{"compound": "Y2MgZn", "space_group": "#123", "method": "DFT-r2SCAN", "B [GPa]": 51.9}